Pt (Fm-3m, no. 225), Pt-site Ru impurity at the 60° dislocation (b = 1/2⟨110⟩), Burgers vector b = 1/2⟨110⟩, ξ = ⟨110⟩, glide on (111), linear defect density of 1 per 8.3 Å by PBEsol → distance from Ru to its nearest atom (at the core) 2.68 Å, Löwdin charge of Ru (at the core) 0.12 e, distance of its best site from the core's centre 5.3 Å, excess Voronoi volume of its best site in the clean core -1.1 %